Calculated properties

crystal	system	functional	remark	height of the first electrode layer above the film's outermost cations [angstrom]	interface-plane rumpling on the electrode side [angstrom]	Bader charge per unit area of the electrode half nearer the interface [e/nm²]	average Bader charge of the film's outermost N atoms [e]	height of the film's outermost N atom relative to its last cation plane [angstrom]
wurtzite Ga0.67Sc0.33N(0001) sandwiched between short-circuited N-terminated MoN(0001) electrodes	8 cation planes thick, ordered alloy with zigzag chains of the rarer cation, NiAs-type MoN strained to fit the film, abrupt single-domain model, at the interface that the polarization points toward	r2SCAN+rVV10	not checked against measurements; an electrode reconstructed	1.98	0.06	-5.08	-1.63	-0.62